DFT results

Calculations on Y2Cu2O5 (Pnma) with r2SCAN+U yield a calculated direct band gap of 1.32 eV.
With HSE06, we obtain for Ca4HfN4 (P-1) a calculated direct band gap of 2.28 eV and a calculated E_gap with SO coupling of 2.15 eV.
With HSE06, we obtain for Na2O2 (disodium peroxide) (Cmce) a calculated direct band gap of 4.73 eV.
Calculations on ordered Sc0.5Al0.5N (P3m1) with HSE06 yield a calculated direct band gap of 4.59 eV.
With r2SCANh, we obtain for KPbBiTeO6 (P2_1) a calculated direct band gap of 3.48 eV, a calculated E_gap with SO coupling of 2.63 eV, a mass per unit volume of 7.52 g/cm3 and a ΔE vs. competing phases of 14 meV atom⁻¹.
In experiments on CdGa2S4 (defect chalcopyrite, I-4), the density is 4.03 g/cm³. In experiments on CdGa2S4 (thiogallate, I-4), the smallest direct gap is 3.25 eV (300 K, forbidden transition, optical). With HSEsol, we obtain for CdGa2S4 (C2) a calculated direct band gap of 2.92 eV, a mass per unit volume of 4.05 g/cm3 and a ΔE vs. competing phases of 26 meV atom⁻¹.
As measured, GaAs (zincblende, F-43m) has a band gap of 1.43 eV and a density of 5.32 g/cm³ (300 K). With r2SCANh, we obtain for WZ gallium monoarsenide a calculated direct band gap of 1.50 eV, a mass per unit volume of 5.31 g/cm3 and a ΔE vs. competing phases of 12 meV atom⁻¹.
With HSE06, we obtain for Na2Zn2TeO6 (C222_1) a calculated direct band gap of 4.04 eV.
With r2SCAN, we obtain for La2O2Te (lanthanum oxytelluride) (Amm2) a calculated direct band gap of 2.59 eV.
With r2SCAN, we obtain for Si2BP (I-42d) a calculated direct band gap of 0.56 eV.
Calculations on Mn2GeO6 (Pmma) with HSE06 yield a calculated direct band gap of 1.86 eV.
With HSE06, we obtain for AgCdGaTe3 (Cm) a calculated direct band gap of 0.75 eV.
Calculations on CaScAlSiO6 (P2_1/c) with HSE06 yield a calculated direct band gap of 7.03 eV.
Calculations on Cd4Zn12Se15 (I-43m) with HSE06 yield a calculated direct band gap of 2.75 eV.
Calculations on La2Bi4Al3Ir3O18 (P-3) with HSE06 yield a calculated direct band gap of 2.94 eV and a calculated E_gap with SO coupling of 2.13 eV.
With r2SCAN+U, we obtain for ZnNi12O6(OH)10F4 (C2/m) a calculated direct band gap of 3.08 eV.